## AlGaInP3(11-20) surface (P3m1, no. 156), 5.9 Å film
MS2 results
calculated band gap: 0.75 eV

## gahnite (Al2ZnO4)
PBE results
calculated widest gap near the Fermi level: 4.058 eV
calculated gap between filled and empty levels: 4.058 eV

## B2NP(11-20) surface (R3m, no. 160), 4.3 Å film
LDA results
work function: 5.69 eV

## ordered Hg0.5Zn0.5O(110) surface (Cmmm, no. 65), 12.2 Å film
PBE results
mean distance to the nearest neighbour: 2.033 Å
distance between the film's outermost nuclei: 9.821 Å
shortest distance between two atoms: 1.963 Å